Calculated properties

Within PET-OMAD-S (machine-learned potential), Au₂Cd₃Pt in P4/mmm is found to have a heat of formation of -0.22 eV atom⁻¹.

Within SCAN, In6AsSb5 in Pmm2 (remark: doubtful: it includes the strain energy of another functional's geometry) is found to have a heat of formation of -0.19 eV atom⁻¹.

Within BEEF-vdW, In₂Se in P-3m1 (remark: doubtful: it includes the strain energy of another functional's geometry) is found to have a heat of formation of -0.28 eV atom⁻¹.

Within DFT (PBEsol), Cd₃SSe₅Zn₃ in Cm is found to have a heat of formation of -0.62 eV atom⁻¹.